With rev-vdW-DF2, we obtain for the reaction CCHC* → CHC* + C* on Rh(111) precovered with 4.0 C per nm² (1.01 nm² cell) (remark: the layer rearranges into a higher form than its reference, and a lower one may exist) a breaking C–C bond length in the transition state of 2.19 Å, a TS imaginary mode frequency with a frozen slab (absolute value) of 285 cm^-1, a transition-state net Bader charge of the adsorbate of -0.61 e and a ZPE(TS) − ZPE(reactant state) of -0.10 eV.